First-principles data

r²SCAN+rVV10 with PBEsol's Born charges and ε∞ run on rutile TiO2–SiO2 with (001) superlattice ordering, 1 and 1 cation planes in turn, stress-free, space group Cmmm, the ideal rutile cell's axes a ≤ b, single domain at 0 K and fixed strain (remark: this method missed its lab check; undoped rutile TiO2 comes out much too soft) finished: permittivity between fields of ±1 MV/cm (normal to the layers) = 113, polarization induced by 1 MV/cm (normal to the layers) = 9.88 μC/cm², energy density stored at 1 MV/cm (normal to the layers) = 4.65 J/cm³
LDA run on perovskite SrHfO3 with 1 Sc for Hf and 1 Ta for Hf in 8 formula units, lowest arrangement found, stress-free, space group P-1, pseudocubic axes a ≤ b ≤ c, single domain at 0 K and fixed strain (remark: not checked against measurements) finished: permittivity between fields of ±1 MV/cm (along b) = 30.3, polarization induced by 1 MV/cm (along b) = 2.60 μC/cm², energy density stored at 1 MV/cm (along b) = 1.30 J/cm³
r²SCAN+rVV10 with PBEsol's Born charges and ε∞ run on perovskite CaGeO3, stress-free, space group Pnma, pseudocubic axes a ≤ b ≤ c, single domain at 0 K and fixed strain (remark: not checked against measurements) finished: permittivity between fields of ±1 MV/cm (along a) = 17.8, polarization induced by 1 MV/cm (along a) = 1.49 μC/cm², energy density stored at 1 MV/cm (along a) = 0.75 J/cm³
PBEsol run on YScO3 in its perovskite form, stress-free, space group Pnma, pseudocubic axes a ≤ b ≤ c, single domain at 0 K and fixed strain (remark: not checked against measurements) finished: permittivity between fields of ±1 MV/cm (along c) = 34.3, polarization induced by 1 MV/cm (along c) = 2.95 μC/cm², energy density stored at 1 MV/cm (along c) = 1.47 J/cm³
r²SCAN+rVV10 with PBEsol's Born charges and ε∞ run on perovskite SrTiO3 with 3 Ba for Sr in 4 formula units, lowest arrangement found, (001) film at 0% biaxial strain, space group Pm, pseudocubic axes a ≤ b, single domain at 0 K and fixed strain (remark: this method missed its lab check; for one orientation of the dopants; seems to include a switch that may be irreversible; the cell is polar, so this may be a frozen ferroelectric's response; omits the quantum motion that keeps real SrTiO3 non-polar) finished: permittivity between fields of ±1 MV/cm (normal to the film) = 277, polarization induced by 1 MV/cm (normal to the film, in the stiffer sense) = 4.93 μC/cm², energy density stored at 1 MV/cm (normal to the film, in the stiffer sense) = 2.31 J/cm³
r²SCAN+rVV10 with PBEsol's Born charges and ε∞ run on TiO2 in the rutile structure with La on 2 of the Ti sites and 1 O site left vacant in 8 formula units, lowest arrangement found, (101) film clamped to the lattice of SnO2, space group P1, the ideal rutile cell's axes, single domain at 0 K and fixed strain (remark: this method missed its lab check; the rutile cell is probably only metastable; the rutile cell is partly reconstructed; for one orientation of the dopants; undoped rutile TiO2 comes out much too soft) finished: permittivity between fields of ±1 MV/cm (normal to the film) = 29.8, polarization induced by 1 MV/cm (normal to the film, in the stiffer sense) = 2.54 μC/cm², energy density stored at 1 MV/cm (normal to the film, in the stiffer sense) = 1.26 J/cm³
LDA run on Ruddlesden-Popper Sr4Ti3O10, stress-free, space group Cmce, the ideal Ruddlesden-Popper cell's axes a ≤ b, single domain at 0 K and fixed strain (remark: the same calculation in r2SCAN+rVV10 missed its lab check; the soft mode is very sensitive to the pseudopotentials) finished: permittivity between fields of ±1 MV/cm (along b) = 135, polarization induced by 1 MV/cm (along b) = 11.89 μC/cm², energy density stored at 1 MV/cm (along b) = 5.03 J/cm³
LDA run on TiO2 (anatase, 8 f.u. cell, 5 Ge in place of Ti), one quasi-random cell, stress-free, space group P2, the ideal anatase cell's axes a ≤ b, single domain at 0 K and fixed strain (remark: the same calculation in r2SCAN+rVV10 missed its lab check) finished: permittivity between fields of ±1 MV/cm (along b) = 17.8, polarization induced by 1 MV/cm (along b, in the stiffer sense) = 1.49 μC/cm², energy density stored at 1 MV/cm (along b, in the stiffer sense) = 0.74 J/cm³, polarization induced by 1 MV/cm (along b, in the softer sense) = 1.49 μC/cm², energy density stored at 1 MV/cm (along b, in the softer sense) = 0.75 J/cm³